DFT results

| formula | space group | case | functional | result |
|---|---|---|---|---|
| AlBNP | R3m | - | DFT-LDA | volume 11.3 Å³/atom |
| Hg2CdLa3 | P-3m1 | - | GGA-PBEsol | formation energy -0.47 eV/atom |
| rutile SnO2 | P42/mnm | -3% biaxial strain in the (001) plane | CHGNet 0.3.0 (machine-learned potential) | energy relative to the unstrained cell 16.54 meV/atom; mean in-plane stress, positive in tension -7.207 GPa |
| Co2LaB2 | I4/mmm | uniaxial strain ∥ [001]: +1% | r²SCAN | resistivity times mean free path, ρλ (along c) 12.21 10⁻¹⁶ Ω m²; energy relative to the unstrained cell 0.643 meV/atom; uniaxial stress, positive in tension 1.652 GPa |
| Ge2SiC | P-4m2 | uniaxial strain ∥ [001]: -3% | GFN1-xTB (tight binding) | density of states within about 0.2 eV of the Fermi level 0.086 states/eV per atom; energy relative to the unstrained cell 5.629 meV/atom; uniaxial stress, positive in tension -3.291 GPa |
| CsCl-type ZnY | - | biaxially strained by -1% in the (001) plane | r²SCAN | density of states within about 0.2 eV of the Fermi level 0.903 states/eV per atom; mean Fermi velocity 3.751 10⁵ m/s; Drude plasma energy (mean over directions) 4.478 eV; Drude plasma energy (in the basal plane) 4.417 eV; Drude plasma energy (along c) 4.599 eV; resistivity times mean free path, ρλ (mean over directions) 11.31 10⁻¹⁶ Ω m² |
| rock-salt LuS | Fm-3m | - | GGA-PBEsol | elastic Debye temperature 294.0 K |
| TiNi2Sn | Fm-3m | on the lattice of ScNi2Sn | GGA-PBEsol | mean distance to the nearest neighbour 2.675 Å; mean distance from the Ti site to its 8 nearest neighbours 2.675 Å |